PW91 gives MgSnN₂ (magnesium tin nitride) (space group R-3m) an average DOS within approximately ±0.2 eV of the Fermi level of 0.202 states/eV per atom and an average Fermi velocity of 2.463 10⁵ m/s.

PBEsol predicts that Ag₂Cd (space group I4/mmm) ((001) in-plane biaxial strain of +0.75%) has a cell parameter a of 3.411 Å, a c-axis lattice parameter of 9.160 Å, a density ρ of 10.23 g/cm^3, a ⟨dNN⟩ of 2.845 Å, a minimum first-shell coordination distance d_min of Cd of 2.864 Å and a longest Cd–neighbour distance in the first coordination sphere of 3.411 Å.